First-principles data

cleavage of the GeBr2I–Br bond in gas-phase GeBr3I; CCSD(T)//ωB97X-D3(BJ) (remark: not checked against measurements); bond dissociation energy at 0 K 3.02 eV
L12 Al3Sc, r²SCAN geometry; LAK + Boltzmann transport with a constant relaxation time (remark: the same calculation in r2SCAN missed its lab check on Hall coefficients for a constant mean free path); ordinary weak-field Hall coefficient at 295 K (negative if electron-like) -2.71 ×10⁻¹⁰ m³/C
amorphous Si3N4 with 4.3 NH2 and 4.3 NH per nm², (ethylcyclopentadienyl)(pyrrolyl)ruthenium adsorbed on a full inhibitor layer of acetic acid (bound by AcOH + NH2* → C2H3O2* + NH3; 4.3 per nm²), less one molecule per cell,, 1.16 nm² cell; transition-state theory on ωB97M-V//r²SCAN+rVV10 (remark: not checked against measurements; one patch of a glass that a learned potential made; the slab has a lower form; with estimated vibrations); Arrhenius activation energy of molecular desorption (250 °C) 1.09 eV; log10 of the rate constant of molecular desorption in s⁻¹ (150 °C) 5.0; log10 of the rate constant of molecular desorption in s⁻¹ (250 °C) 7.5; log10 of the rate constant of molecular desorption in s⁻¹ (350 °C) 9.1
a-In–Ga–Zn–O with cation ratio In:Ga:Zn = 3:1:1, O atom (bonded to 2 In and 1 Zn at 1.95 to 2.07 Å), quenched structure 4, no defects; HSE06 on r²SCAN geometries (remark: such values missed their lab check; a learned potential made the glass); quadrupole coupling C_Q of ¹⁷O 4.91 MHz
perovskite-type GdScO3, (001) film at +3% biaxial strain, space group Cc, pseudocubic axes a ≤ b; PBEsol (remark: the same calculation in r2SCAN+rVV10 missed its lab check; r2SCAN+rVV10 missed a lab check of how strain shifts anatase's soft mode); soft-mode frequency along a 274 cm-1; soft-mode frequency along b 274 cm-1; soft-mode frequency along c 189 cm-1; soft-mode share of the ionic permittivity along a 0.29; soft-mode share of the ionic permittivity along b 0.28; soft-mode share of the ionic permittivity along c 0.16
gas-phase reaction IF5 → IF4 + F; PBE0-D3(BJ); I-F distance to the leaving ligand in the reactant 1.883 Å; total Wiberg-Mayer bond order to the leaving ligand 0.54; relaxed force constant of the bond that breaks 374 N/m; Bader charge on the leaving ligand in the reactant -0.65 e; electronic dissociation energy to unrelaxed fragments 403 kJ/mol
an adatom of B on free-standing monolayer 2H-MoS2; dielectric-dependent range-separated hybrid r²SCAN (remark: a charge is only barely stable; such values missed their lab check); transition level above valence band (+2/+1) 0.04 eV; transition level below conduction band (+2/+1) 2.71 eV; transition level relative to the vacuum level (+2/+1) -6.62 eV
adatom of O on the Se face of free-standing Janus 2H-MoSSe monolayer; r²SCAN+rVV10 + spin-orbit coupling (remark: such values missed their lab check); transition level above valence band (0/-1) 2.12 eV; transition level below conduction band (0/-1) -0.52 eV; transition level relative to the vacuum level (0/-1) -3.70 eV
amorphous SiO2 film surface with an areal OH density of 4.1/nm², reaction O-H* + MoOCl4 → O-MoOCl3* + HCl at a full inhibitor layer of butylphosphonic acid (bound by BuPO3H2 + OH* → PC4H10O3* + H2O; 3.4 per nm²), less one molecule per cell,, 1.45 nm² surface unit cell, gas-phase pressure of 10 Pa; transition-state theory on rev-vdW-DF2//r²SCAN+rVV10 (remark: not checked against measurements; one patch of a glass that a learned potential made; the slab has a lower form; with estimated vibrations); log10 of the net rate per site in s⁻¹, ignoring competing reactions (250 °C) -10.0; log10 of the net rate per site in s⁻¹, ignoring competing reactions (400 °C) -8.0; log10 of the net rate per site in s⁻¹, ignoring competing reactions (550 °C) -6.7
Ta-doped 2H-MoSe2 (P63/mmc, 12.5% of Mo sites substituted, 2.0×10²¹ cm⁻³), charge-neutral periodic doped supercell of the layered bulk, at the pristine r2SCAN+rVV10 lattice parameters; r²SCAN+rVV10 (remark: not checked against measurements; rough, as the carriers share unlike valleys); mean linear lattice strain if the cell were freed 0.135 %; lattice strain along c if the cell were freed -1.043 %; lattice strain perpendicular to c if the cell were freed 0.724 %; linear lattice strain per dopant density 0.67 Å³; calculated change in the band gap from the dopants' lattice strain alone -0.064 eV
Ru (space group P63/mmc, hexagonal), atomic F adsorbate on the (0001)-oriented surface, F at a mid-terrace fcc site, coordinated to 3 terrace Ru atoms, one F every 8.1 Å along the step direction, B-type step (close-packed, triangular microfacet), unreconstructed stepped (01-19) surface with alternating A/B steps and terraces averaging 10.5 Å wide; PBEsol; height above the unrelaxed terrace 1.57 Å; shortest F-Ru distance 2.23 Å
cleavage of the GaH2(NH3)–H bond in gas-phase GaH3(NH3); B2GP-PLYP-D3(BJ)//ωB97X-D3(BJ) (remark: not checked against measurements); bond dissociation energy at 0 K 3.49 eV
bare monoclinic ZrO2(-111), ordered monolayer of the alcohol C18H38O (R-OH → RO* + H*, R = octadecyl, H* on a surface anion), 4.51 molecules per nm², 2 per cell; BEEF-vdW on rev-vdW-DF2 geometries (remark: this kind of calculation missed its lab check; such changes were mostly too negative; protons moved, so the layer isn't quite the equation's product); change in work function on coating (the step in the vacuum level, with no band bending) -1.17 eV
Si(001)-(2×1) with spectator H adatoms and a single C atom buried directly below the reaction site, reaction Si2H6(g) → SiH3* + SiH3* (dissociative adsorption) at the two atoms of one dimer (bare Si and bare Si), 2.36 nm² supercell; RPBE//r²SCAN+rVV10 (remark: not checked against measurements); adsorption energy before reaction (negative if bound) 0.15 eV; reaction energy (from the separated reactants to the product) -1.78 eV
amorphous SiOₓ with x = 1.75 (modelled as Si40O70), reaction Si-O + HF → Si-F + H-O of one molecule with one Si-O bond, at one 1.62 Å bond picked as typical, with the attacked Si bonded to 4 O, and the leaving O to 2 Si at an angle of 135° to the bond; r²SCAN+rVV10 (remark: not checked against measurements; the glass is a bond-switching model); energy of the molecule beside the bond before it reacts (relative to the free gas and the empty glass) -0.49 eV
bare NiAl(110), reaction H2 → H* + H*, 0.92 nm² cell; RPBE//r²SCAN+rVV10 (remark: not checked against measurements); reaction energy (from the separated reactants to the adsorbed products, with the surface annealed) -0.32 eV